Simulation summary

Cd3InGa2Sb3S3 (Cm) | MACE-MPA-0 (machine-learned potential) | cell volume per atom: 29 Å^3/atom
In5As2Sb3 (I-4m2) | r2SCAN | lowest zone-centre optic mode frequency (negative when imaginary): 35.98 cm^-1 | direction-averaged lattice contribution to the thermal conductivity at 300 K: 10.28 W m⁻¹ K⁻¹ | in-plane (⊥ c) lattice thermal conductivity at 300 K: 11.51 W m⁻¹ K⁻¹ | directionally averaged lattice thermal conductivity at 300 K without isotope scattering: 10.31 W m⁻¹ K⁻¹
CdCu3O4 (R3m) | r2SCAN | cell volume per atom: 12 Å^3/atom
TiVI6 (P-31m) | rVV10 (remark: not the ground state) | formation energy from the elements: -1.0 eV atom⁻¹
S2Sb6Se2Te5 (C2/m) | r2SCAN+D3(BJ) | formation energy from the elements: -0.2 eV atom⁻¹
Mo4S2Se5Te (P3m1) | GFN1-xTB (tight binding) (remark: doubtful: it relaxed to a cell whose proportions differ from the given one's by over 8%) | compression modulus: 45 GPa
RuRh3Al4 (Pmmm) | TPSS | DOS within ~0.2 eV of E_F: 0.174 states/eV per atom
AsLa2NbO8 (I-4m2), (100) plane strained biaxially by +2%, remaining dimensions unchanged | r2SCAN | low-frequency dielectric constant: 13
Cl4KRbRuSe2 (I-4m2) | HSE06 | theoretical minimum direct band gap: 0.969 eV
CuSc2Zr2 (I4/mmm) | HSE06 | DOS within ~0.2 eV of E_F: 1.186 states/eV per atom
CuSiY (P-6m2) | SevenNet-l3i5 (machine-learned potential) | formation energy from the elements: -0.6 eV atom⁻¹
B1 zirconium mononitride, biaxially strained by -2.4% in the (111) plane | PBEsol (remark: without LO-TO splitting) | highest phonon wavenumber at q = 0 (without LO–TO splitting): 527 cm^-1
Al2AsGaIn2N4 (Imm2) | LDA | DOS within ~0.2 eV of E_F: 0.049 states/eV per atom
RbK4CuO2S (P4/mmm) | PBEsol (remark: without LO-TO splitting) | highest phonon wavenumber at q = 0 (without LO–TO splitting): 637 cm^-1
CrCuTe4 (P2/m), biaxially strained by -3% in the (100) plane | r2SCAN+rVV10 | theoretical E_gap: 0.0 eV
Rh3Ir (Pm-3m) | GAM (remark: without LO-TO splitting) | highest phonon wavenumber at q = 0 (without LO–TO splitting): 239 cm^-1
V2MoFe (Fm-3m) | HSEsol (remark: without LO-TO splitting) | highest phonon wavenumber at q = 0 (without LO–TO splitting): 296 cm^-1
AgIn2Sc3 (P4/mmm) | PET-OMat-S (machine-learned potential) | formation energy from the elements: -0.4 eV atom⁻¹
Heusler MgNi2In (Fm-3m) | LDA | DOS within ~0.2 eV of E_F: 0.592 states/eV per atom | ⟨v_F⟩: 5.786 10⁵ m/s
cadmium silicon phosphide (Pna2_1) | PBEsol (remark: without LO-TO splitting) | highest phonon wavenumber at q = 0 (without LO–TO splitting): 487 cm^-1
PdSi2Zr2 (C2/m) | PET-OMat-S (machine-learned potential) | highest zone-center phonon frequency of the computed cell: 417.5 cm^-1
C2GaInTa4 (P-6m2) | PBEsol | lowest zone-centre optic mode frequency (negative when imaginary): 58.54 cm^-1 | ρ_ab (phonon-limited, 300 K): 15.67 μΩ-cm | ρ_c (phonon-limited, 300 K): 61.60 μΩ-cm | EPC constant λ: 0.363 | electronic mean free path at T = 300 K: 7.103 nm
Ge2H6NaRb (Pm) | r2SCAN | density: 2.479 g/cm³ | avg. NN distance r_NN: 1.804 Å | cell length a: 5.015 Å | lattice parameter b: 5.470 Å | lattice parameter c: 6.628 Å | ∠(a, c) of the conventional cell: 106.9 deg
CsCl-type InRh, biaxially strained by -2% in the (001) plane | BEEF-vdW (remark: doubtful) | strain-induced change in total energy: -2.966 meV/atom
CaFH2Rb (P4/mmm) | LDA (remark: without LO-TO splitting) | highest phonon wavenumber at q = 0 (without LO–TO splitting): 1229 cm^-1
GaIr2Pd (P4/mmm) | OFR2 | theoretical E_gap: 0.0 eV
Cd2S4Si (I-42m), at the lattice parameters of Hg2SiS4 | PBEsol (remark: without LO-TO splitting) | highest phonon wavenumber at q = 0 (without LO–TO splitting): 520 cm^-1
CdPb3S6Sn2 (Pm), at a pressure of 1.5 GPa | r2SCAN (remark: without LO-TO splitting) | highest phonon wavenumber at q = 0 (without LO–TO splitting): 256 cm^-1
Ag2I4Te (I4/m) | r2SCAN | lowest zone-centre optic mode frequency (negative when imaginary): 32.63 cm^-1
NbNiGe (I4/mmm) | vdW-DF-cx | DOS within ~0.2 eV of E_F: 0.717 states/eV per atom
Sr4SnP (P4/mmm) | MS2 | cell volume per atom: 37 Å^3/atom
disilicon dinitride oxide (Cmc2_1), biaxially strained by +4.5% in the (001) plane | mBEEF | strain-induced change in total energy: 59.34 meV/atom | direction-averaged in-plane stress σ_ip (positive for tension): 17.79 GPa